First-principles data

| formula | case | method | remark | energy of the transition state with respect to the separated reactants [eV] | ETS − EIS, with the adsorbed state as initial state (IS) [eV] | inhibitor-induced shift in transition-state energy (inhibited minus uninhibited surface, each at its best site) [eV] | energy of the adsorbed products relative to the separated reactants [eV] | reaction energy from the separated reactants to the separated products [eV] |
|---|---|---|---|---|---|---|---|---|
| amorphous SiO2 with 4.1 OH/nm² | reaction O-H* + HfCpCl3 → O-HfCl3* + CpH (HfCpCl3 = trichloro(cyclopentadienyl)hafnium) at a full inhibitor layer of acetic acid (bound by AcOH + OH* → C2H3O2* + H2O; 3.4 per nm²), slab cell with a surface area of 1.45 nm² | optB88-vdW//r2SCAN+rVV10 | not checked against measurements; one patch of a glass that a learned potential made; the slab has a lower form | 1.30 | 2.35 | 1.39 | -0.89 | -0.12 |